CdGeO3 (space group R-3c)
functional: SevenNet-l3i5 (machine-learned potential)
VRH shear modulus G: 68.99 GPa
VRH Young's modulus: 183.8 GPa
Poisson's ratio (Voigt–Reuss–Hill average): 0.332
polycrystalline longitudinal elastic wave velocity v_l: 6.199 km/s
polycrystalline transverse sound velocity: 3.106 km/s
θ_D from elastic constants: 468.9 K
expt.: CdGeO3 (garnet): transverse speed of sound 2.95 km/s (polycrystal, sample density 6.50 g/cm3); CdGeO3 (phase not stated): longitudinal speed of sound 4.78 km/s (polycrystal, complex structure, not garnet, bulk density 5.71 g/cm3)

Mo3NbSe7Te (space group P3m1)
functional: LAK
density of states N(E) averaged over approximately E_F ± 0.4 eV: 0.252 states/eV per atom

Cu2LuO4 (space group I41/a), +2% uniaxial strain along [001]
functional: r²SCAN
net magnetization: 0.14 μB per atom

Co3Ir3W2 (space group P-6m2)
functional: r²SCAN
net magnetization: 0.45 μB per atom

NiPd2RuSi4 (space group Pm), +1% uniaxial strain along [010]
functional: r²SCAN
average volume per atom: 13.7 A^3/atom

VTa2O6 (space group P42/mnm), +3% biaxial strain in the (001) plane, other dimensions held
functional: EV93
remark: not the ground state
threshold energy for strong absorption (10 per micrometer): 1.250 eV
R at 589 nm: 14.77 %
n at 589 nm: 2.095
Im(ñ) at 589 nm: 0.502
n at 193 nm: 1.952
Im(ñ) at 193 nm: 1.399

LaCo2P (space group Cmmm), spins ferromagnetic
functional: r²SCAN
remark: doubtful: it includes the strain energy of another functional's geometry
enthalpy of formation: -0.56 eV per atom

Zr2B3 (space group Cmcm), +2% uniaxial strain along [001]
functional: PET-OMAD-S (machine-learned potential)
strain energy: 5.359 meV atom⁻¹
σ (uniaxial, tension positive): 7.671 GPa

In2Pd2Cu (space group P-3m1)
functional: r²SCAN
enthalpy of formation: -0.37 eV per atom

NiIr7 (space group I4/mmm)
functional: HSE06
calculated band-gap energy: 0.00 eV

Sc3GeN (space group Pm-3m), at 3 GPa
functional: HSE06
calculated band-gap energy: 0.00 eV

Mg2Pt4B (space group Cmmm), -3% biaxial strain in the (001) plane, other dimensions held
functional: r²SCAN
density of states N(E) averaged over approximately E_F ± 0.2 eV: 0.273 states/eV per atom
strain energy: 40.41 meV atom⁻¹
average in-plane normal stress (+ tensile, − compressive): -15.74 GPa